Simulation summary

| compound | system | theory | remark | result |
|---|---|---|---|---|
| gaseous C6F14⁻ | doublet, much stretched, anion of: perfluorohexane | ωB97X-D3(BJ) | - | least positive Hirshfeld charge at a single F center -0.47 e; max. Hirshfeld charge on one F atom -0.07 e; least positive Hirshfeld charge at a single C center -0.08 e; max. Hirshfeld charge on one C atom 0.19 e; lowest Hirshfeld spin population among the fluorine atoms 0.00; highest Hirshfeld spin population among the fluorine atoms 0.29 |
| hydroxylated m-ZrO2(-111) with 4.5 bridging OH/nm² | reaction Hf(MeCp)2Me(OMe) → Hf(MeCp)2(OMe)* + Me* (Hf(MeCp)2Me(OMe) = methoxo(methyl)bis(methylcyclopentadienyl)hafnium), 1.33 nm² cell | r²SCAN+rVV10 | not checked against measurements | reaction energy with the products still adsorbed, referenced to the separated reactants -1.45 eV |